[RPBE + defect scattering theory] HfSi (space group No. 62) (remark: not checked against measurements; only the initial slope, as a whole at.% may add far less; spin-orbit coupling would change it): residual resistivity per at.% excess Hf in the dilute limit, with Si vacancies as the compensating defect = 186 micro-ohm cm
[PBEsol + defect scattering theory] Hf2Si (space group No. 140) (remark: not checked against measurements; this defect holds the excess only below a site fraction of about 1e-06 at 400 °C): residual resistivity per at.% excess Hf in the dilute limit, with Si vacancies as the compensating defect = 28.7 micro-ohm cm